Task: estimate the LAK on r²SCAN geometries result for an O atom (bonded to 2 Ga and 1 Zn; 3.07 Å from the defect) at interstitial H (charge -1; as a hydroxyl; nearest metals Zn at 2.5 Å, Ga at 2.5 Å, Ga at 2.6 Å, Ga at 2.6 Å and Ga at 2.8 Å) in a-GaZnO (Ga:Zn = 5:1) (remark: such values missed their lab check; a learned potential made the glass; metals trap two of the electrons).
Answer: ¹⁷O quadrupole coupling C_Q (eQV_zz/h) 4.71 MHz